First-principles data

Compound & Case & Functional & Remark & Quadrupole coupling C_Q of ¹⁷O [MHz] \\
\hline
amorphous indium gallium zinc oxide with an atomic ratio of In:Ga:Zn = 1:2:1 & O atom (bonded to 3 Ga; 3.35 Å from the defect) at interstitial H (charge +1; as a hydroxyl; nearest metals Ga at 2.4 Å, Ga at 2.5 Å, Zn at 2.9 Å, In at 3.1 Å and Ga at 3.2 Å) & HSE06 on r2SCAN geometries & such values missed their lab check; a learned potential made the glass & 4.16 \\
a-InGaO (In:Ga = 1:2) & O atom (bonded to 1 In and 2 Ga at 1.86 to 2.32 Å), quenched, defect-free, sample ID 6 & HSE06 on r2SCAN geometries & such values missed their lab check; a learned potential made the glass & -4.81 \\
a-InGaO (In:Ga = 1:5) & O atom (bonded to 1 In and 2 Ga; 3.28 Å from the defect) at an O vacancy (charge +2; the missing O was bonded to 3 Ga; nearest metals Ga at 1.4 Å, Ga at 2.2 Å, Ga at 2.4 Å, Ga at 3.4 Å and Ga at 3.5 Å) & HSE06 on r2SCAN geometries & such values missed their lab check; a learned potential made the glass; the structure isn't a minimum in HSE06; includes a lasting rearrangement of the glass & 5.96 \\
amorphous indium gallium zinc oxide with an atomic ratio of In:Ga:Zn = 2:3:1 & O atom (bonded to 1 Ga and 2 Zn; to 1 In, 1 Ga and 2 Zn without the defect; 3.07 Å from the defect) at an O vacancy (charge +2; the missing O was bonded to 2 In and 2 Zn; nearest metals In at 1.8 Å, Zn at 2.0 Å, Zn at 2.3 Å, In at 3.0 Å and Ga at 3.3 Å) & LAK on r2SCAN geometries & such values missed their lab check; a learned potential made the glass & 3.45 \\